When the (201) surface plane of tetragonal Ba<sub>2</sub>MnGe<sub>2</sub>O<sub>7</sub> (space group #113) is calculated with r²SCAN+U, the surface energy γ is 0.87 J/m^2.
We ran r²SCAN+rVV10 on the (0001) surface plane of rhombohedral Zr<sub>2</sub>Be<sub>17</sub> (space group #166) and found that its surface energy γ is 2.77 J/m^2.
When the (100) surface plane of tetragonal ordered Cd<sub>0.5</sub>Zn<sub>0.5</sub>SiAs<sub>2</sub> (space group #82) is calculated with r²SCAN+rVV10, the surface energy γ is 0.91 J/m^2.
When the (10-12) surface of La2GdO3 (space group P-3m1) is calculated with r²SCAN+rVV10, the surface energy γ is 1.09 J/m^2.
When the (110) surface plane of cubic PaOs (space group #221) is calculated with r2SCAN, the surface energy γ is 1.05 J/m^2.
We ran r2SCAN on the (041) surface plane of orthorhombic La<sub>2</sub>Pd<sub>4</sub>Al<sub>3</sub> (space group #64) and found that its surface energy γ is 1.17 J/m^2.
When the (100) surface plane of cubic Zr<sub>6</sub>Rh<sub>7</sub>Ga<sub>16</sub> (space group #225) is calculated with r2SCAN, the surface energy γ is 1.64 J/m^2.
When the (102) surface plane of orthorhombic SbAsS<sub>3</sub> (space group #62) is calculated with r²SCAN+rVV10, the surface energy γ is 0.26 J/m^2.
When the (010) surface plane of orthorhombic Fe<sub>14</sub>AlGe (space group #65) is calculated with r2SCAN, the surface energy γ is 2.31 J/m^2.
We ran r2SCAN on the (01-1) surface plane of triclinic AgAlSi<sub>3</sub>O<sub>8</sub> (space group #2) (remark: perhaps lowered by a distortion) and found that its surface energy γ is 1.33 J/m^2.
We ran r2SCAN on the (110) surface plane of triclinic ordered ZnGe<sub>0.5</sub>Si<sub>0.5</sub>Sb<sub>0.125</sub>P<sub>1.875</sub> (space group #1) (remark: may be polar) and found that its surface energy γ is 0.97 J/m^2.
We ran r2SCAN on the (001) surface plane of monoclinic Hf<sub>2</sub>Te (space group #12) and found that its surface energy γ is 0.61 J/m^2.
We ran r2SCAN on the (132) surface plane of orthorhombic ScPt<sub>2</sub>Si (space group #63) and found that its surface energy γ is 1.76 J/m^2.
We ran r2SCAN on the (20-21) surface plane of hexagonal NdMgGa (space group #189) and found that its surface energy γ is 1.16 J/m^2.
We ran r2SCAN on the (130) surface plane of monoclinic LuMoO<sub>4</sub> (space group #15) and found that its surface energy γ is 1.12 J/m^2.
When the (211) surface plane of cubic BaTaO<sub>3</sub> (space group #221) is calculated with r2SCAN, the surface energy γ is 1.31 J/m^2.
When the (110) surface plane of tetragonal Nb<sub>2</sub>W<sub>3</sub>Mo<sub>4</sub> (space group #139) is calculated with r2SCAN, the surface energy γ is 3.08 J/m^2.
We ran PBEsol on the (211) surface plane of cubic Mo<sub>3</sub>Zn<sub>3</sub>N (space group #227) and found that its surface energy γ is 2.30 J/m^2.
We ran PBEsol on the (10-2) surface plane of monoclinic Mg<sub>3</sub>Au<sub>6</sub>In (space group #11) and found that its surface energy γ is 0.83 J/m^2.
When the (011) surface plane of monoclinic Mg<sub>15</sub>BeTe<sub>8</sub>S<sub>8</sub> (space group #5) is calculated with r2SCAN, the surface energy γ is 0.47 J/m^2.
We ran r2SCAN on the (110) surface of Mg2Ru5B4 (space group Pbam) and found that its surface energy γ is 2.19 J/m^2.
When the (21-30) surface plane of hexagonal Ti<sub>3</sub>Pb (space group #194) is calculated with r2SCAN, the surface energy γ is 1.42 J/m^2.
We ran r²SCAN+rVV10 on the (130) surface plane of orthorhombic Ti<sub>4</sub>SiC<sub>2</sub> (space group #63) and found that its surface energy γ is 2.21 J/m^2.
We ran r2SCAN on the (110) surface plane of orthorhombic CuNiPdO<sub>4</sub> (space group #74) and found that its surface energy γ is 1.05 J/m^2.